Calculated properties

According to DFT-PBEsol, a neutral Ga vacancy (site 3 of 3) in tetragonal Sr₂IrPt₃Ga₄ intermetallic [P4̄m2] (pure-element reservoirs, 30-atom supercell) (remark: doubtful: it relaxed to a cell whose proportions differ from the given one's by over 8%) has a formation energy of 2.43 eV. At the MACE-MPA-0 (machine-learned potential) level, a neutral Ga vacancy (site 2 of 5) in orthorhombic Ga₈AsSb₇ [Amm2] (pure-element reservoirs, 32-atom supercell) shows a formation energy of 1.31 eV. According to DFT (r2SCAN), a neutral Nb vacancy (3-fold site) in Nb6CP2 [C2/m] (27-atom cell, from the pure elements) has a formation energy of 3.13 eV. According to PET-OMat-S (machine-learned potential), a neutral native S interstitial in cubic scandium zirconium sulfide Sc₆ZrS₈ [Fm3̄m] (pure-element reservoirs, 30-atom supercell) has a formation energy of 2.27 eV. At the MACE-MPA-0 (machine-learned potential) level, a neutral Ni antisite on the Zr site in monoclinic zirconium niobium nickel phosphide ZrNbNiP [P2₁/m] (pure-element reservoirs, 32-atom supercell) shows a formation energy of 2.28 eV. According to SevenNet-0 (machine-learned potential), a neutral Zn vacancy in rhombohedral CaCuZnAl intermetallic [R3m] (pure-element reservoirs, 32-atom supercell) has a formation energy of 0.72 eV. At the r2SCAN+rVV10 level, a neutral Mn vacancy (site 2 of 2) in tetragonal Na₂MnSiSe₄ [P4̄] (pure-element reservoirs, 32-atom supercell) (remark: doubtful: it includes the strain energy of another functional's geometry) shows a formation energy of 3.07 eV. At the DFT-PBEsol level, a neutral Ga antisite on the Ca site in tetragonal CaPtPdGa₂ intermetallic [P4/nmm] (pure-element reservoirs, 30-atom supercell) shows a formation energy of 2.30 eV. At the DFT (r2SCAN) level, a neutral Zn vacancy in tetragonal HfRhPtZn intermetallic [I4̄m2] (pure-element reservoirs, 32-atom supercell) shows a formation energy of 1.83 eV. According to r2SCAN+D3(BJ)-ATM, a neutral Te-on-S antisite (site 5 of 5) in Mo4S5Te3 [Pm] (24-atom cell, from the pure elements) has a formation energy of 1.03 eV. According to optB86b-vdW, a neutral native Al interstitial in monoclinic In₃AlAsSb₃ [C2] (pure-element reservoirs, 48-atom supercell) (remark: doubtful: it includes the strain energy of another functional's geometry) has a formation energy of 1.66 eV. According to DFT-PBEsol, a neutral Zr vacancy in a sheet of ZrS₂Br₂ (pure-element reservoirs, 30-atom supercell) has a formation energy of 7.52 eV. According to WC, a neutral Ga vacancy (site 2 of 8) in monoclinic Ga₈N₃P₃Sb₂ [Pm] (pure-element reservoirs, 32-atom supercell) (remark: doubtful: it includes the strain energy of another functional's geometry) has a formation energy of 2.31 eV. According to AM05, a neutral Ni vacancy in cubic Rh₇Ni intermetallic [Fm3̄m] (32-atom supercell, Ni-rich conditions) (remark: doubtful: it includes the strain energy of another functional's geometry) has a formation energy of 2.03 eV. At the r2SCAN+D3(BJ) level, a neutral Mo-on-Nb antisite (site 2 of 2) in TaNb2MoS8 [Pmm2] (24-atom cell, from the pure elements) shows a formation energy of 0.69 eV. According to DFT-PBEsol, a neutral vanadium vacancy in orthorhombic VCr₃ intermetallic [Cmcm] (32-atom supercell, V-rich conditions) has a formation energy of 3.86 eV. According to DFT (r2SCAN), a neutral Br antisite on the Au site in orthorhombic cesium gold bromide Cs₄AuBr₃ [Cmmm] (pure-element reservoirs, 32-atom supercell) has a formation energy of -3.63 eV. At the LAK level, a neutral Sb vacancy (site 2 of 2) in Ga3PSb2 [P3m1] (24-atom cell, from the pure elements) (remark: doubtful: it includes the strain energy of another functional's geometry) shows a formation energy of 2.24 eV. According to hybrid DFT (HSE06), a neutral Mg vacancy (next to 4 Mg and 12 Ni) in monoclinic Mg₃Ni₈Sn intermetallic [Cm] (pure-element reservoirs, 36-atom supercell) (remark: doubtful: it includes the strain energy of another functional's geometry) has a formation energy of 2.14 eV. According to BEEF-vdW, a neutral O vacancy (site 1 of 2) in trigonal zirconium oxide Zr₂O [P3̄1m] (27-atom supercell, Zr-rich conditions) (remark: doubtful: it includes the strain energy of another functional's geometry) has a formation energy of 0.14 eV. At the BEEF-vdW level, a neutral Zr vacancy in tetragonal yttrium zirconium nitride Y₂ZrN₃ [I4/mmm] (pure-element reservoirs, 30-atom supercell) (remark: doubtful: it includes the strain energy of another functional's geometry) shows a formation energy of 3.55 eV. At the DFT-PBEsol level, a neutral Ru antisite on the Ag site in rhombohedral Ru₂CoAgAl₄ intermetallic [R3̄m] (pure-element reservoirs, 32-atom supercell) shows a formation energy of -2.02 eV. At the DFT (r2SCAN) level, a neutral Zr vacancy (site 3 of 3) in monoclinic zirconium niobium nitride Zr₃Nb₄N₇ [Cm] (pure-element reservoirs, 42-atom supercell) shows a formation energy of 1.85 eV. At the DFT (r2SCAN) level, a neutral Ag antisite on the Pb site in tetragonal cesium silver lead chloride Cs₂AgPbCl₆ [I4/m] (pure-element reservoirs, 40-atom supercell) (remark: doubtful) shows a formation energy of 2.55 eV.